Calculated properties

r2SCAN meta-GGA run on non-crystalline In-Ga oxide of metal composition In:Ga = 1:5, Ga atom (bonded to 4 O at 1.83 to 1.86 Å), melt-quench model no. 7, without defects (remark: such values missed their lab check; a learned potential made the glass) finished: quadrupole coupling C_Q of ⁷¹Ga = 16.8 MHz, field-gradient asymmetry η = 0.28
HSE06 on r²SCAN geometries run on amorphous Ga-Zn oxide (Ga:Zn = 5:1), Ga atom (neighbours O at 1.83, 1.85 and 1.87 Å; H at 1.55 Å; nearest metal Ga at 3.08 Å; 1.55 Å from the defect) at an O vacancy holding one H (charge -1; as H on metal; the missing O was bonded to 3 Ga and 1 Zn; nearest metals Ga at 1.6 Å, Ga at 1.7 Å, Ga at 2.3 Å, Zn at 2.6 Å and Ga at 3.4 Å) (remark: such values missed their lab check; a learned potential made the glass; metals trap two of the electrons) finished: quadrupole coupling C_Q of ⁷¹Ga = -22.7 MHz, field-gradient asymmetry η = 0.41